Formula, System, Theory, Remark, Bond dissociation energy at 0 K [eV]
gas-phase dissociation Te(tBu)F → Te(tBu) + F, -, ωB97M-V//ωB97X-D3(BJ), not checked against measurements, 3.61
gas-phase dissociation SnH(OMe) → SnH + OCH3, -, PBE0-D3(BJ)//ωB97X-D3(BJ), not checked against measurements, 3.10
the gas-phase dissociation InClI2 → InI2 + Cl, -, r2SCAN-D4//ωB97X-D3(BJ), not checked against measurements, 3.55
gas-phase ZnBrI fragmenting into ZnBr and atomic iodine, -, B2GP-PLYP-D3(BJ)//ωB97X-D3(BJ), not checked against measurements, 3.19
the gas-phase dissociation Fe(CO)(NO)2 → Fe(CO)(NO) + NO, -, B2GP-PLYP-D3(BJ)//ωB97X-D3(BJ), not checked against measurements, 1.82
AsH₂–AsH₂ bond cleavage in gas-phase As₂H₄, parent molecule: diarsane, B2GP-PLYP-D3(BJ)//ωB97X-D3(BJ), not checked against measurements, 2.02
gas-phase dissociation SeHMe → SeMe + H, -, ωB97M-V//ωB97X-D3(BJ), not checked against measurements, 3.12
gas-phase MnO₂F fragmenting into MnOF and atomic oxygen, -, B2GP-PLYP-D3(BJ)//ωB97X-D3(BJ), not checked against measurements; a ground state's spin is unsure; spin-contaminated, 3.98
gas-phase VBr₄ fragmenting into VBr₃ and atomic bromine, -, PBE0-D3(BJ)//ωB97X-D3(BJ), not checked against measurements, 2.43
gas-phase dissociation Hf(NHMe)(OMe)3 → Hf(OMe)3 + NHMe, -, PBE0-D3(BJ)//ωB97X-D3(BJ), not checked against measurements, 4.00
gas-phase PO₂F fragmenting into POF and atomic oxygen, -, r2SCAN-D4//ωB97X-D3(BJ), not checked against measurements, 4.89
the gas-phase dissociation RuCpMe(CO)2 → RuCpMe(CO) + CO, -, r2SCAN-D4//ωB97X-D3(BJ), not checked against measurements, 2.38
gas-phase dissociation As(tBu)Cl2 → AsCl2 + tBu, -, PBE0-D3(BJ)//ωB97X-D3(BJ), not checked against measurements, 2.34
the gas-phase dissociation IrHCl2 → IrCl2 + H, -, CCSD(T)//ωB97X-D3(BJ), not checked against measurements, 2.74
gas-phase dissociation InMe2(OH2) → InMe2 + H2O, -, B2GP-PLYP-D3(BJ)//ωB97X-D3(BJ), not checked against measurements, 0.27
the gas-phase dissociation GeH3I → GeH2I + H, -, CCSD(T)//ωB97X-D3(BJ), not checked against measurements, 3.47